Calculated properties

GeSnSe (Ge content 10.4%) (space group Pnma), disordered solid solution by r2SCAN+rVV10 → mean Ge–Se NN distance 2.58 Å, mean Sn–Se NN distance 2.77 Å
post-perovskite IrCaO3, dilute-limit Cu incorporation by r²SCAN (remark: it replaces Ir) → solution energy referenced to the solute chemical potential at saturation 0.96 eV, solute misfit volume -2.6 Å³ per solute atom, magnetic moment of the solute atom 0.8 μB
kyawthuite (BiSbO4) (space group C2/c), Sb-on-Bi antisite, at the allowed chemical potentials that minimize its formation energy by r2SCAN with HSE06 band edges → defect formation energy with EF halfway between the VBM and CBM -0.04 eV
triclinic C20H26O16Zn2(100) surface (space group P-1), outermost layer Zn, subsurface O by r2SCAN+rVV10 → direction-averaged surface stress (tensile positive) -0.1 N/m
benitoite-type SnBaSi3O9, F-for-O substitution, 12l site at (0.09, 0.41, 0.11) by HSE06 → (+/-) CTL above the VBM 4.62 eV, (+/-) CTL below the CBM 1.18 eV
zinc-blende ZnSe, complex formed by a Cl-for-Se substitution and H at an interstitial site by r²SCAN (remark: Cl_Se–H_i(+2) is lower with its parts further apart) → metastable (2+/+) CTL above the VBM 1.19 eV
monoclinic RhPtCa2O6(001) surface (space group C2/m), outermost layer CaO, subsurface O, from the bulk band edges by HSE06 → IP 4.8 eV
cubic MoNaRb2F6(111) surface (space group Fm-3m), outermost layer a half-occupied layer of Na, subsurface RbF3 by r2SCAN+U → outward shift δz of outer Na atoms with respect to mid-slab -0.22 Å
Ac3Si2S8I (space group C2/c), Zr on Ac's site, site 8f at 0.2 0.38 0.68 by r2SCAN+rVV10 with HSE06 band edges → unpaired electron count at charge +1 0.00, unpaired electron count at charge 0 1, unpaired electron count at charge -1 2
orthorhombic CuYS2 (space group Pnma), Zr-for-Y substitution by r2SCAN with HSE06 band edges → emission FWHM at 300 K for hole capture in charge state 0 0.29 eV
monoclinic Zn3Ag2F8 (space group C2/m), O-for-F substitution, most favourable growth environment for this defect, position 4i, (x, y, z) = (0.1, 0, 0.67) by r2SCAN with HSE06 band edges (remark: further charges may be stable) → defect formation energy with EF halfway between the VBM and CBM 1.35 eV
NdAuIn (space group P-62m), (10-10) surface, ending in half a plane of NdAuIn over In by r²SCAN → WF 3.8 eV
Cu2ZnSnS4 (space group I-42m), Cu on Zn's site, in the growth that favours it most by r2SCAN with HSE06 band edges (remark: further charges may be stable) → charge-state -1 formation energy (EF at the VB maximum) 0.77 eV
ScInN (Sc content 93.8%) (space group Fm-3m), disordered solid solution by r²SCAN → formation energy from the elements -2.0 eV per atom
orthorhombic BiPS4(101) surface (space group Ibca), outermost layer BiS4, subsurface S by r2SCAN+rVV10 → outward shift δz of outer Bi atoms with respect to mid-slab -0.50 Å
monoclinic ZrO2, Pd interstitial migration, doubly positive by r²SCAN → migration barrier in the (1 0 0) plane 3.51 eV, upper bound on the 3D migration barrier 3.91 eV